First-principles data

Calculations on YbFCl in P4/nmm (at 6 gigapascals) with HSE06 (remark: doubtful: two programs disagree under PBEsol; 4f levels left out) yield a calculated smallest direct gap of 7.130 eV.
With PET-OMat-S (machine-learned potential), we obtain for W2MnPtNi2 in P4mm (biaxial ε_∥ = -0.8%, (100) plane) a V/N of 13.2 Å^3/atom.
With PBEsol, we obtain for FeRu7 in Fm-3m a V/N of 13.1 Å^3/atom.
With PBE+U, we obtain for Cu3Co5O8 in C2/m a maximum local spin moment of 2.670 μ_B.